Task: estimate the G0W0@ωB97X-D3(BJ)//ωB97X-D3(BJ) result for gaseous P(NH2)2 (name: diamidophosphorus) (remark: not checked against measurements).
Answer: binding energy of the occupied level numbered 1 from the HOMO, degenerate sets counted once 6.9 eV, binding energy of the occupied level numbered 2 from the HOMO, degenerate sets counted once 9.4 eV, binding energy of the occupied level numbered 3 from the HOMO, degenerate sets counted once 10.0 eV, binding energy of the occupied level numbered 4 from the HOMO, degenerate sets counted once 11.4 eV, binding energy of the occupied level numbered 5 from the HOMO, degenerate sets counted once 11.6 eV and binding energy of the occupied level numbered 6 from the HOMO, degenerate sets counted once 12.2 eV

Q: What does DD-PBE0 on HSE06 geometries give for a B antisite on the N site (B_{N}) in zinc blende BN (charge +3, spin 1/2, about C1 symmetry, nucleus: B with 2 N at 1.58 to 1.70 Å and 3 B at 1.67 to 1.87 Å, part of the defect and with the most spin) (remark: this charge is never the stable one)?
A: The a_iso(¹¹B) is 28.8 MHz, the axial part b of the boron-11 hyperfine tensor (where A∥ = a + 2b) is 33.1 MHz, the nuclear quadrupole coupling constant of ¹¹B is 2.23 MHz and the Voronoi spin population of the atom is 0.320 electrons.

Q: What does harmonic transition-state theory on RPBE//rev-vdW-DF2 give for the splitting of an acac ligand from adsorbed Rh(acac)3, giving adsorbed Rh(acac)2 and co-adsorbed acac, on the rhodium (111) surface precovered with 5.7 CO per square nanometre (1.57 nm² cell, acac: acetylacetonate) (remark: the saddle has no imaginary mode on a rigid slab; any barrier to entering the layer is left out; DFT didn't follow the whole path; may be too fast, as any rise to the separated fragments isn't counted)?
A: The decadic logarithm of the reactive sticking coefficient at 300 °C in the absence of blocking by the layer is -45.4.

Task: estimate the r2SCAN+rVV10 result for the reaction H2 → H* + H* (dissociative adsorption) on fully dehydroxylated α-quartz SiO2(0001) surface terminated by siloxane bridges (periodic cell with a 1.44 nm² cross section) (remark: another bond may react more easily; may be largely strain).
Answer: change in the supercell's outward dipole moment upon forming the adsorbed products from the surface before the step 0.08 e Å

Task: estimate the DFT-HSE06 result for Ca migration by the vacancy mechanism in wurtzite BeO in P63mc (path: the lowest for long-range travel within one plane, on Be's site, paired with a vacancy of Be, charge -2) (remark: a rival form or path lies close; not checked against measurements).
Answer: lowest principal component of the activation elastic dipole tensor, transition state minus the orientation average of the ground state (positive if the crystal expands) -5.7 eV, intermediate principal value of the saddle-point elastic dipole tensor relative to the orientation-averaged ground state (positive = expansive) 6.4 eV and highest principal value of the activation elastic dipole tensor (saddle point minus orientation-averaged ground state, positive for expansion) 7.2 eV

Task: estimate the DFT-r2SCAN result for interstitial S in TiSi2 in Cmcm (under 1 bar each of H2S and H2, if no compound forms) (remark: not checked against measurements).
Answer: log10 of the sulfur solubility (atoms per host atom) at 100 °C -71.5, log10 of the sulfur solubility (atoms per host atom) at 400 °C -40.8 and log10 of the sulfur solubility (atoms per host atom) at 800 °C -26.5

Q: What does RPBE on rescaled rev-vdW-DF2 geometries give for the PtSi(011) slab with one H atom substituted at the Pt site 1.0 Å below its Si-terminated surface (lattice parameters b < a < c, off-centre H in the vacancy, with vacancy formation) (remark: the same calculation in rev-vdW-DF2 missed its lab check on pure metals; metastable, as the impurity lies lower away from the site)?
A: The E_f(H_Pt) with μ_H = ½ E(H2, g) and μ_Pt from bulk Pt is 1.99 eV and the segregation energy relative to the equivalent site 4.0 Å below the surface (negative if this site is favored) is -0.32 eV.

Task: estimate the optB88-vdW//rev-vdW-DF2 result for the reaction cyclo[CH2CH2CH2CHCHCH]* → chd* + H* on Si-terminated hexagonal MoSi2(10-11) (chd: 1,3-cyclohexadiene) (remark: not checked against measurements).
Answer: ΔrE for separately adsorbed species -0.13 eV